Simulation summary

* amorphous In-Ga-Zn oxide (In:Ga:Zn = 2:1:3), O atom (bonded to 3 In and 1 Zn; to 2 In and 2 Zn without the defect; 3.10 Å from the defect) at interstitial H (charge -1; as H on metal; nearest metals Zn at 1.7 Å, In at 1.9 Å, Zn at 2.9 Å, Zn at 3.4 Å and Ga at 3.5 Å): LAK on r²SCAN geometries (remark: such values missed their lab check; a learned potential made the glass; usually not the lowest form at this charge; includes a lasting rearrangement of the glass) quadrupole coupling C_Q of ¹⁷O 1.94 MHz
* a-InGaO (In:Ga = 1:2), O atom (bonded to 3 In and 1 Ga; 2.58 Å from the defect) at an O vacancy (charge 0; the missing O was bonded to 1 In and 2 Ga; nearest metals Ga at 1.5 Å, In at 1.9 Å, Ga at 2.4 Å, In at 3.2 Å and Ga at 3.6 Å): LAK on r²SCAN geometries (remark: such values missed their lab check; a learned potential made the glass) quadrupole coupling C_Q of ¹⁷O 3.55 MHz
* a-InGaO (In:Ga = 1:5), O atom (bonded to 1 In and 3 Ga; to 1 In and 2 Ga without the defect; 2.50 Å from the defect) at an O vacancy holding one H (charge -1; as H on metal; the missing O was bonded to 3 Ga; nearest metals Ga at 1.9 Å, Ga at 2.1 Å, Ga at 2.2 Å, Ga at 3.2 Å and Ga at 3.3 Å): HSE06 on r²SCAN geometries (remark: such values missed their lab check; a learned potential made the glass; metals trap two of the electrons, and in HSE06 such forms are almost never as stable as charge +1) quadrupole coupling C_Q of ¹⁷O -2.91 MHz
* amorphous In-Ga-Zn-O (In:Ga:Zn = 1:4:1), O atom (bonded to 1 Ga and 2 Zn at 1.84 to 2.02 Å), no defects, quench #3: LAK on r²SCAN geometries (remark: such values missed their lab check; a learned potential made the glass) quadrupole coupling C_Q of ¹⁷O 3.14 MHz